Computed values

loss of one H atom from adsorbed CH$_{3}$CHCH to the surface, forming CH$_{3}$CCH* and H*, on Al-terminated RuAl(100) | harmonic transition-state theory on RPBE//rev-vdW-DF2 | log10 k$_{f}$(200 °C) in s⁻¹: -2.3 | log10 k$_{f}$(300 °C) in s⁻¹: 0.1 | log10 k$_{f}$(400 °C) in s⁻¹: 1.8
gaseous SbFBr⁻, singlet, anion of: bromofluoroantimony | ωB97M-V//ωB97X-D3(BJ) (remark: a ground state's spin is unsure) | electronic energy of the triplet state with respect to the singlet state: 0.08 eV